In2YEu (P4/mmm)
functional: DFT (r2SCAN)
colour CIELAB (L*): 82
colour CIELAB (a*): -4
colour CIELAB (b*): 0.00
colour CIELAB (C*): 4

Al4PdNi3 (P4/mmm)
functional: DFT (r2SCAN)
colour CIELAB (L*): 64
colour CIELAB (a*): 4
colour CIELAB (b*): -15
colour CIELAB (C*): 15

SnAlAu2La (P4/nmm)
functional: DFT (r2SCAN)
colour CIELAB (L*): 77
colour CIELAB (a*): -3
colour CIELAB (b*): 1
colour CIELAB (C*): 3

Al2Ga4Zn3 (P3m1)
functional: DFT (r2SCAN)
colour CIELAB (L*): 97
colour CIELAB (a*): 0.00
colour CIELAB (b*): 0.00
colour CIELAB (C*): 0.00

TiW2Si6 (C222)
functional: DFT (r2SCAN)
colour CIELAB (L*): 77
colour CIELAB (a*): 0.00
colour CIELAB (b*): 1
colour CIELAB (C*): 1

Ca2GeSi (Amm2)
functional: DFT (r2SCAN)
colour CIELAB (L*): 70
colour CIELAB (a*): -5
colour CIELAB (b*): -4
colour CIELAB (C*): 6

GaSr2Si3 (Fmmm)
functional: DFT (r2SCAN)
colour CIELAB (L*): 59
colour CIELAB (a*): 5
colour CIELAB (b*): -11
colour CIELAB (C*): 12

Zn4AuNi (C2/m)
functional: DFT (r2SCAN)
colour CIELAB (L*): 81
colour CIELAB (a*): 0.00
colour CIELAB (b*): -3
colour CIELAB (C*): 3

Ga3MgCa (I-4m2)
functional: DFT (r2SCAN)
colour CIELAB (L*): 81
colour CIELAB (a*): -1
colour CIELAB (b*): 0.00
colour CIELAB (C*): 1

BaIn3Sn (Imm2)
functional: DFT (r2SCAN)
colour CIELAB (L*): 82
colour CIELAB (a*): 0.00
colour CIELAB (b*): -2
colour CIELAB (C*): 2

Ta2Ir3B5 (Imm2)
functional: DFT (r2SCAN)
colour CIELAB (L*): 78
colour CIELAB (a*): 0.00
colour CIELAB (b*): 1
colour CIELAB (C*): 1

Al6Cu6La (Immm)
functional: DFT (r2SCAN)
colour CIELAB (L*): 81
colour CIELAB (a*): 0.00
colour CIELAB (b*): -2
colour CIELAB (C*): 2

Pd4Sc2GeSi (Amm2)
functional: DFT (r2SCAN)
colour CIELAB (L*): 76
colour CIELAB (a*): 0.00
colour CIELAB (b*): 2
colour CIELAB (C*): 2

AlGa2Mg8 (Immm)
functional: DFT (r2SCAN)
colour CIELAB (L*): 91
colour CIELAB (a*): -1
colour CIELAB (b*): -2
colour CIELAB (C*): 2

Pt3RhGe2 (Pmc21)
functional: DFT (r2SCAN)
colour CIELAB (L*): 77
colour CIELAB (a*): 3
colour CIELAB (b*): 3
colour CIELAB (C*): 4

Zr4BN (Imma)
functional: DFT (r2SCAN)
colour CIELAB (L*): 75
colour CIELAB (a*): 4
colour CIELAB (b*): 10
colour CIELAB (C*): 11